Q: What does ωB97M-V//r2SCAN+rVV10 with a CCSD(T) cluster correction give for the etch step (*O)SiF3 + HF(g) + iPrOH(g) → *OH + CH3(CH(CH3)(OH))(g) + SiF4(g) (HF breaking the last Si-O back bond, with iPrOH as the proton's relay; once the site has reacted with 1 HF) on silanol-terminated alpha-quartz SiO2 (0001) surface, 9.7 OH nm⁻², all geminal (periodic surface cell, 1.44 nm² in area) (remark: not checked against measurements)?
A: The initial-state coadsorption energy E_coads for both molecules (negative values indicate binding) is -1.33 eV, the ΔE_r from isolated reactants to desorbed products is -0.22 eV, the E(adsorbed products) − E(separated reactants) is -0.83 eV and the E_des,total (both gaseous products) is 0.61 eV.

Q: What does RPBE//r2SCAN+rVV10 give for the etch step (*Ge)2(*GeH)Ge(OH) + H2O(g) + H2O(g) → (*Ge)(*GeH)Ge(OH)2 + *GeH + H2O(g) (H2O breaking the Ge-Ge back bond, with a second H2O as the proton's relay) on Ge(100)-(2×1), with one H on each dimer atom (1.28 nm² cell) (remark: not checked against measurements)?
A: The E(slab with both reactants co-adsorbed) − E(slab) − ΣE(isolated molecules) is -0.14 eV, the relative energy of the separated products (separated reactants = 0) is 0.85 eV, the final-state energy relative to the separated reactants (products still adsorbed) is 0.84 eV and the desorption energy of the gas-phase product is 0.02 eV.